Calculated properties

tetragonal Ag$_3$SbS$_4$ (space group I-42m) by r2SCAN => elastic constant (C11) 62.6 GPa, elastic constant (C12) 49.9 GPa, elastic constant (C13) 49.4 GPa, elastic constant (C33) 63.9 GPa, elastic constant (C44) 15.7 GPa, elastic constant (C66) 18.8 GPa